Simulation summary

Q: What does MACE-MPA-0 (machine-learned potential) give for CrFePt6 (P4/mmm) (-0.8% biaxial strain in the (110) plane)?
A: The strain energy E$_s$ is 2.009 meV atom⁻¹ and the mean in-plane stress (negative in compression) is -2.732 GPa.

Task: estimate the MACE-MPA-0 (machine-learned potential) result for Mn$_4$Co$_8$SnPb$_3$ (No. 221) (under uniaxial strain of +0.8% in the [001] direction).
Answer: strain energy E$_s$ 0.273 meV atom⁻¹ and uniaxial normal stress (compression negative) 0.762 GPa

Task: estimate the Stillinger-Weber (force field) result for CdHgZn$_2$Te$_4$ (No. 8) (biaxially strained by +1% in the (001) plane, cell otherwise fixed).
Answer: strain energy E$_s$ 2.054 meV atom⁻¹ and mean in-plane stress (negative in compression) 1.041 GPa

Task: estimate the DFT (LDA) result for WS3 (Pm-3m) (-0.5% uniaxial strain along [111]) (remark: doubtful: the k-mesh, or the interpolation on it, may be too coarse).
Answer: strain energy E$_s$ 0.130 meV atom⁻¹ and uniaxial normal stress (compression negative) -0.337 GPa

Q: What does MACE-MPA-0 (machine-learned potential) give for Sn$_3$Ge$_2$Si (No. 156) (ε$_{biax}$ = -1.5% in the (0001) plane)?
A: The strain energy E$_s$ is 3.166 meV atom⁻¹ and the mean in-plane stress (negative in compression) is -1.190 GPa.

Task: estimate the PET-OMat-S (machine-learned potential) result for γ′-TiCo$_3$ (ε$_{biax}$ = -1.5% in the (110) plane).
Answer: strain energy E$_s$ 5.863 meV atom⁻¹ and mean in-plane stress (negative in compression) -5.753 GPa

Q: What does DFT (PBEsol) give for Li$_2$Ba$_2$BiSb (No. 74) (ε$_{biax}$ = +1% in the (001) plane)?
A: The strain energy E$_s$ is 1.005 meV atom⁻¹ and the mean in-plane stress (negative in compression) is 0.596 GPa.

Task: estimate the PET-OMat-S (machine-learned potential) result for Fe$_4$Ni$_3$ (No. 139) (-3.6% uniaxial deformation along [001], cell otherwise fixed).
Answer: strain energy E$_s$ 12.04 meV atom⁻¹ and uniaxial normal stress (compression negative) -9.017 GPa

Q: What does LDA+U give for MgZnO$_2$ (No. 156) (+3% uniaxial deformation along [11$\bar{2}$0], cell otherwise fixed)?
A: The strain energy E$_s$ is 6.062 meV atom⁻¹ and the uniaxial normal stress (compression negative) is 6.417 GPa.

Task: estimate the PET-OMat-S (machine-learned potential) result for fluorite-type FeSi$_2$ (shear strain of +3% between the [110] and [001] directions).
Answer: strain energy E$_s$ 2.332 meV atom⁻¹ and shear stress σ$_s$ 1.908 GPa

Q: What does rev-vdW-DF2 give for W$_4$SeTe$_7$ (No. 6) (under uniaxial strain of +0.8% in the [100] direction)?
A: The strain energy E$_s$ is 0.627 meV atom⁻¹ and the uniaxial normal stress (compression negative) is 1.034 GPa.

Task: estimate the DFT (r2SCAN) result for Al4Se4TeS (Pmm2) (-3% biaxial strain in the (100) plane).
Answer: strain energy E$_s$ 11.32 meV atom⁻¹ and mean in-plane stress (negative in compression) -2.204 GPa

Q: What does PET-OMat-S (machine-learned potential) give for Ba$_4$Ni (No. 43) (ε$_{biax}$ = +2% in the (001) plane)?
A: The strain energy E$_s$ is 5.226 meV atom⁻¹ and the mean in-plane stress (negative in compression) is 0.424 GPa.

Task: estimate the MACE-MPA-0 (machine-learned potential) result for UAuCu$_4$ (No. 216) (under uniaxial strain of +2.4% in the [001] direction) (remark: not the ground state).
Answer: strain energy E$_s$ 2.941 meV atom⁻¹ and uniaxial normal stress (compression negative) 2.496 GPa

Task: estimate the SevenNet-0 (machine-learned potential) result for Ge$_5$Se$_7$ (No. 12) (under uniaxial strain of +2% in the [100] direction).
Answer: strain energy E$_s$ 0.877 meV atom⁻¹ and uniaxial normal stress (compression negative) 0.545 GPa

Q: What does DFT (PBEsol) give for SnPbGe$_4$Si$_{10}$ (No. 38) (biaxially strained by +1.5% in the (010) plane, cell otherwise fixed)?
A: The strain energy E$_s$ is 5.630 meV atom⁻¹ and the mean in-plane stress (negative in compression) is 2.680 GPa.

Task: estimate the CHGNet 0.3.0 (machine-learned potential) result for HgMg$_4$S$_5$ (No. 82) (under uniaxial strain of +3% in the [110] direction).
Answer: strain energy E$_s$ 1.172 meV atom⁻¹ and uniaxial normal stress (compression negative) 0.587 GPa

Task: estimate the MACE-MPA-0 (machine-learned potential) result for RhPd$_4$Zn$_5$ (No. 123) (+3% uniaxial deformation along [001], cell otherwise fixed).
Answer: strain energy E$_s$ 5.453 meV atom⁻¹ and uniaxial normal stress (compression negative) 3.885 GPa

Task: estimate the PET-OMat-S (machine-learned potential) result for TiCo2Al2 (R3m) (-3% uniaxial strain along [0001], other dimensions held).
Answer: strain energy E$_s$ 9.982 meV atom⁻¹ and uniaxial normal stress (compression negative) -8.204 GPa

Task: estimate the PET-MAD-S 1.6 (machine-learned potential) result for Hf$_2$ScN (No. 194) (biaxially strained by +3% in the (10$\bar{1}$0) plane, cell otherwise fixed).
Answer: strain energy E$_s$ 27.28 meV atom⁻¹ and mean in-plane stress (negative in compression) 7.711 GPa

Q: What does SevenNet-l3i5 (machine-learned potential) give for Cd$_6$S$_2$SeTe$_3$ (No. 156) (under uniaxial strain of +1% in the [0001] direction)?
A: The strain energy E$_s$ is 0.512 meV atom⁻¹ and the uniaxial normal stress (compression negative) is 0.521 GPa.

Q: What does PET-OMAD-S (machine-learned potential) give for SbInO3 (Pnma) (+3.6% shear strain between [010] and [001])?
A: The strain energy E$_s$ is 3.695 meV atom⁻¹ and the shear stress σ$_s$ is 2.477 GPa.

Q: What does MACE-MPA-0 (machine-learned potential) give for Ca$_3$RhCu (No. 11) (ε$_{biax}$ = +1.6% in the (100) plane)?
A: The strain energy E$_s$ is 1.894 meV atom⁻¹ and the mean in-plane stress (negative in compression) is 0.714 GPa.

Q: What does MACE-MPA-0+D3(BJ) (machine-learned potential) give for PtN$_2$O$_2$ (No. 166) (under uniaxial strain of +2.4% in the [1$\bar{1}$00] direction) (remark: doubtful: it relaxed to a cell whose proportions differ from the given one's by over 8%)?
A: The strain energy E$_s$ is 4.261 meV atom⁻¹ and the uniaxial normal stress (compression negative) is 3.904 GPa.